## Hf$_{2}$CS in R$\bar{3}$m
r2SCAN results
intrinsic resistivity at 300 K: 34.9 uOhm cm

## CaAgGa$_{2}$Ge in I4mm
r2SCAN results
basal-plane resistivity due to electron-phonon scattering at 300 K: 13.79 uOhm cm
c-axis electron-phonon resistivity at 300 K: 89.77 uOhm cm
e-ph coupling constant: 0.363
electron mean free path λ (300 K): 12.28 nm